At the r²SCANh level, CaPbZrTiO6 (space group P21) shows a volume of 12.8 Å³ per atom.

At the PBEsol level, Sc2Mg12N3 (space group P-3m1) shows a volume of 18.5 Å³ per atom.

At the MS2 level, CaDyTiNbO4N2 (space group P21) shows a volume of 11.8 Å³ per atom.

According to rev-vdW-DF2, AsSe2 (space group P-3m1) has a volume of 22.8 Å³ per atom.